Simulation summary

- S₄SnZn₂ in I4̄2m: r²SCANh formation energy -0.76 eV/atom
- O₄S₂Sc₄Se in Pc: DFT-r2SCAN lattice thermal conductivity in its best direction at 300 K by the Boltzmann equation in r2SCAN 7.23 W/(m K)
- As₂Ba₅O₂ in P4/mmm: DFT-r2SCAN electronic permittivity by r2SCAN 7.10
- GaO₆Y₃ in Cmc2₁: DFT-r2SCAN electronic permittivity 3.84, lowest optical vibration at Γ 93 cm⁻¹, highest vibration at Γ, with the longitudinal shift 693 cm⁻¹